Calculated properties

compound  symmetry  system  functional  remark  result  experiment
Heusler InCu2La  -  spin polarization neglected  DFT (r2SCAN)  -  formation energy per atom -0.29 eV atom⁻¹  -
LiZn2AlSe4  I-42m  -  DFT (r2SCAN)  -  r2SCAN-calculated ε_inf 5.47  -
(010)-oriented GaFeMn surface  Pnma  -  DFT (r2SCAN)  -  work function φ 4.43 eV  -
NbZrSb  I4/mmm  -  DFT (r2SCAN)  -  mean energy for a set of vacant lattice sites 1.86 eV  -
AuCs2Br5  P4/mmm  -  r2SCAN+rVV10  -  V/N 36.9 A^3/atom  -
(20-21)-oriented In9Ni2Rb surface  P6/mmm  -  RPBE  relaxed again to a volume 12% larger than its try's  E_ads of CO (RPBE) -1.29 eV  -
(10-11)-oriented GaInMg3O6 surface  R3m  -  DFT (r2SCAN)  -  specific surface energy 1.24 J m⁻²  -
(30-31)-oriented CaCu5-type Cu5Sr surface  -  -  DFT (r2SCAN)  -  work function φ 3.42 eV  -
Zn3Cs2S4  Ibam  -  hybrid DFT (HSE06)  -  total magnetic moment per atom 0.00 μB per atom  -
ScBiCa2O6  P2_1/c  -  DFT (r2SCAN)  -  modulus of rigidity 80 GPa; Young's modulus E 204 GPa  -
CuNi2O4  C2/m  -  DFT (r2SCAN)  the crystal is unstable  ΔE for O2 release -1.80 eV per molecule  -
La3As2Se  Immm  -  DFT (r2SCAN)  -  modulus of rigidity 42 GPa; Young's modulus E 106 GPa  -
W18CoZn17N36  P-3m1  -  DFT (r2SCAN)  the magnetic order is undecided  maximum local magnetic moment 2.44 μ_B; saturation magnetization 0.00 T; energy advantage of parallel spin alignment over the best alternative arrangement -1 meV per magnetic atom  -
defect chalcopyrite Ga2ZnS4  -  -  DFT (r2SCAN)  -  crystallographic density Dx 3.77 g/cm³; energy relative to the most stable decomposition products -30 meV/atom; cohesion energy 3.60 eV atom⁻¹  density = 3.8 g/cm³ (defect chalcopyrite, structure assignment uncertain)
Th5GeSe4  I4/m  -  DFT (r2SCAN)  -  V/N 26.7 A^3/atom  -
Zn2Sn2SbP3  C2  -  G₀W₀@r2SCAN (with r2SCAN's spin-orbit coupling added)  -  theoretical spin-orbit-corrected G0W0 minimum direct gap 1.02 eV; theoretical ΔEg (direct minus fundamental, SOC-corrected G0W0) 0.00 eV  -
SnCd2As4  Pnma  -  DFT (r2SCAN)  -  modulus of rigidity 20 GPa; Young's modulus E 54 GPa  -
Al4CdAs4S  R3m  -  r2SCAN+rVV10  -  modulus of rigidity 37 GPa; Young's modulus E 96 GPa  -
(121)-oriented Ga15SbTe8Se32 surface  I-4  -  DFT (r2SCAN)  -  specific surface energy 0.26 J m⁻²  -
AgCrS2O8  C2/m  -  DFT (r2SCAN)  -  bulk modulus K 53 GPa  -
(0001)-oriented AlGePo surface  R-3m  -  band alignment in G0W0 (on r2SCAN's bands)  -  E_vac − E_VBM (G0W0, lowest-energy surface) 4.80 eV; E_vac − E_CBM (G_0W_0) 4.03 eV  -
(10-11)-oriented hcp Y surface  P6_3/mmc  -  DFT (r2SCAN)  -  specific surface energy 1.03 J m⁻²  -
Gd3CoGe2  Pnma  -  DFT (r2SCAN)  -  bulk modulus K 72 GPa  -
PdGe64  R-3m  interstitial N  a hydrogen-like model (on r2SCAN's band mass)  a hydrogen-like estimate  acceptor charge transition level referenced to the VBM 0.02 eV; deepest defect level measured from the nearest band edge 0.02 eV  -
YFe2Al  R-3m  -  DFT (r2SCAN)  -  V/N 16.5 A^3/atom  -
(001)-oriented Ba4As2Se surface  I-42d  -  DFT (r2SCAN)  may be polar  specific surface energy 0.63 J m⁻²  -
Ag2SiO3  P2_12_12_1  -  DFT (r2SCAN)  -  formation energy per atom -1.58 eV atom⁻¹  -
Nb8AlPr7O32  C2  -  DFT (r2SCAN)  -  formation energy per atom -3.30 eV atom⁻¹  -
Zn16AuY2  R3m  -  DFT (r2SCAN)  -  formation energy per atom -0.31 eV atom⁻¹  -
ZnNi2Sr  Pmma  -  DFT (r2SCAN)  -  crystallographic density Dx 6.10 g/cm³; energy relative to the most stable decomposition products 16 meV/atom; cohesion energy 3.30 eV atom⁻¹; total DOS at the Fermi energy 0.65 per eV per atom  -
Sc2Ir5GaB2  P4/mbm  -  DFT (r2SCAN)  -  V/N 13.3 A^3/atom  -
wurtzite-stannite Cu2CdGeS4  Pmn21  (010) surface  HSE06, as a correction to r2SCAN  -  HSE06 electron affinity 4.16 eV; IP (HSE06, most stable facet) 5.87 eV  -